First-principles data

| compound | case | method | remark | result |
|---|---|---|---|---|
| Pt/Ti(0001) (single adatom, 1.5% biaxial tensile strain) | - | transition-state theory on r²SCAN+rVV10 with PBEsol's prefactor | not checked against measurements | rate per path of hopping in the easiest direction (25 °C) 1.3e+09 s⁻¹; rate per path of hopping in the easiest direction (100 °C) 5.9e+09 s⁻¹; rate per path of hopping in the easiest direction (250 °C) 3.3e+10 s⁻¹; rate per path of hopping in the easiest direction (400 °C) 8.5e+10 s⁻¹ |
| amorphous phase of GeSe | one Ar atom, lowest-energy interstitial site of one cell, centre 2.19 Å from the nearest pristine host atom, shortest contact with the host Ar···Se 3.14 Å | PBE0-D3(BJ) on r²SCAN+rVV10 geometries | not checked against measurements; a learned potential made the glass; bonds of the glass change | solution energy (from the free gas, negative if bound) 0.27 eV |
| bare In0.5Ga0.5As(110) slab | recoil ejection of Ga from the surface, Ga recoil at polar 25° from the outward normal, random open azimuth, Ga 0.84 Å below the topmost atom with 3 bonds to surface As atoms, 1.46 nm² slab cell, 0 K | DFT (r2SCAN) | not checked against measurements | frozen-atom removal energy (to take neutral Ga far away with every atom frozen) 5.85 eV |
| α-quartz SiO2(0001) with 9.7 geminal silanols per nm², then OH replaced by Cl at 9.7 per nm² | recoil ejection of OSiCl3 from the surface, OSiCl3 with 1 O-Si bond to the surface given a translational kick straight out along the normal, its O starting 2.95 Å under the highest atom, in a 1.44 nm² cell at 0 K | r²SCAN molecular dynamics | not checked against measurements; a weaker kick already tears the group apart; it probably has to squeeze past another atom; the threshold for a recoil of one of its atoms alone could be quite different | threshold recoil energy 20.5 eV; ratio of the threshold recoil energy to the frozen-atom removal energy 3.62 |
| Ge(100)-(2×1)-H with singly H-terminated dimer atoms | reaction Ge-H* + Ti(NMe2)4 → Ge-Ti(NMe2)3* + HNMe2 (ligand exchange on a hydrogen-ended surface), lateral cell area of 1.28 nm² | RPBE//r²SCAN+rVV10 | not checked against measurements; a lower path may exist | activation barrier (from the adsorbed state) 0.39 eV; transition-state energy (relative to the separated reactants) 0.95 eV; reverse barrier (from the adsorbed products) 0.03 eV; overall barrier (largest rise from any state to a later one, desorption included) 0.95 eV |
| gaseous SbCl2(OEt) | name: dichloro(ethoxo)antimony | binary-encounter-Bethe (BEB) theory on G0W0 levels//ωB97X-D3(BJ) | not checked against measurements | total electron-impact ionization cross section at 12 eV 0.377 Å²; total electron-impact ionization cross section at 15 eV 2.61 Å²; total electron-impact ionization cross section at 20 eV 6.97 Å²; total electron-impact ionization cross section at 30 eV 13.0 Å²; total electron-impact ionization cross section at 50 eV 17.7 Å²; total electron-impact ionization cross section at 70 eV 18.6 Å² |
| V_O+NH near the interface of amorphous Al2O3 on amorphous SiO2 | z = 1.2 Å into amorphous Al2O3, with z = 0 at interface 1 | hybrid DFT (HSE06) | one site in one model; not checked against measurements | binding energy (positive if bound) relative to a free NH radical (charge 0 before and after) 6.73 eV; binding energy (positive if bound) relative to a free NH radical (Fermi level at the CBM of amorphous Al2O3) 6.73 eV |
| wet-etch reaction in which liquid water breaks the Si-Si bond of silicon modeled as a Si(OH)3-Si(SiH3)3 cluster | microsolvated by 3 additional waters, in pure water, associative channel | ωB97M-V/C-PCM//B3LYP-D4 | this method missed its lab check; in ωB97M-V/SMD it lies below a neighboring minimum, so is no barrier from that side | Gibbs energy of the first transition state relative to the separated reactants (Si-O forms, 25 °C) 57.1 kJ/mol |